Computed values

formula & space group & system & theory & remark & result \\
\hline
ZrSnS2Se2 & P-3m1 & Hf_Sn defect, 1 out of 4 & r2SCAN+D3(BJ) & - & computed gap between filled and empty levels 0.029 eV \\
Mn3B2 & P4/mbm & (1 0 1)-oriented surface, slab thickness = 5.1 Å & PBEsol & - & mean distance to the nearest neighbour 1.955 Å; distance between the film's outermost nuclei 4.561 Å; shortest distance between two atoms 1.784 Å \\
Ba2CdSb2 & Cmc2_1 & (1 0 0)-oriented surface, slab thickness = 4.9 Å & HSE06 & - & computed band gap 1.65 eV \\
MgZr2N & R3m & (11-20)-oriented surface, slab thickness = 6.5 Å & r2SCAN+rVV10 & - & density of states within about 0.2 eV of the Fermi level 0.817 states/eV per atom \\
Ti3Ir2Pd & P4/mmm & neutral Pd_Ir defect, 24-atom simulation cell, with respect to the elemental phases & LDA & doubtful: it includes the strain energy of another functional's geometry & formation energy 0.55 eV \\
L12 CrPd3 & - & neutral O_i defect, simulation box of 32 atoms & r2SCAN & - & largest shift of a host atom 0.228 Å \\
VSeSH & Pm & - & HSE06+D3(BJ) & - & median energy of the optical transitions 4.250 eV \\
Pt2Te & P6_3/mmc & (10-11)-oriented surface, slab thickness = 12.6 Å & SCAN+rVV10 & - & density of states within about 0.2 eV of the Fermi level 0.484 states/eV per atom \\